DFT results

| formula | space group | case | functional | remark | formation energy [eV] |
|---|---|---|---|---|---|
| RuCuAl4 | R-3m, no. 166 | neutral Al on the Ru site, 24-atom supercell, elemental reference states | PBEsol | - | 1.36 |
| LiCuGa2S4 | I-42m, no. 121 | neutral Ga monovacancy, 32-atom supercell, elemental reference states | LDA | doubtful: it includes the strain energy of another functional's geometry | 4.64 |
| HfTiO4 | P21/m | neutral Hf vacancy, 24-atom cell, from the pure elements | PBE | - | 15.48 |
| Na2Zn2AsSb | P4mm, no. 99 | neutral Na interstitial, 24-atom supercell, elemental reference states | PBEsol | - | 1.19 |
| Ge2Si7C3 | Cm, no. 8 | neutral C monovacancy (site 2 of 3), 36-atom supercell, elemental reference states | MS2 | doubtful: it includes the strain energy of another functional's geometry | 0.78 |
| wurtzite magnesium telluride | - | neutral O at an interstitial site, 36-site supercell, μ_Te at the Te-rich limit | SevenNet-0 (machine-learned potential) | - | -1.03 |
| TiMoN2 | P-3m1 | neutral H interstitial, under +0.5% of biaxial strain in the (0001) plane, 36-atom cell, from the pure elements | PBE | - | 1.42 |
| LiLa4AuO8 | Cmmm | neutral Au-on-La antisite (site 2 of 2), 28-atom cell, from the pure elements | r2SCAN | doubtful: it includes the strain energy of another functional's geometry | 9.09 |